First-principles data

optPBE-vdW predicts that the (100) surface of FeCo8 (I4/mmm) (14.8 Å film) has a calculated E_gap of 0.00 eV.
optB88-vdW gives the (100) face of Mg₇Sn intermetallic (No. 139) (8.9 Å thick film) a calculated E_gap of 0.00 eV.
v2-sregTM gives GaAl2N2P (Cm) a calculated E_gap of 0.00 eV.
HISS gives the (10-11) face of WN₂ (tungsten nitride) (No. 181) (7.9 Å thick film) a calculated E_gap of 1.62 eV.